{"compound": "OH-terminated α-cristobalite SiO2(101) bearing 4.9 single Si–OH groups per square nanometer", "system": "C atom (in C7H12NZr; bonded to H, 2 C and Zr; one of 5 alike) of the adsorbed product of the step O-Zr(C5H5)(NMe2)2* → O-ZrH(C5H5)(NMe2)* + MeN=CH2 (earlier: ZrCp(NMe2)3 binds at O-H and loses NMe2 as HNMe2), at a coverage of 0.61/nm²", "method": "r2SCAN on r2SCAN+rVV10 geometries", "remark": "the product may have lower forms", "initial-state Bader charge of C (no core hole) [e]": -0.17, "Bader charge of C with the core hole (hole charge included) [e]": -1.27, "Bader electron gain ΔN of the adsorbate in response to core ionization (overestimates the transferred charge)": 0.10, "spread of the C 1s initial-state shifts across like atoms (highest minus lowest) [eV]": 0.14}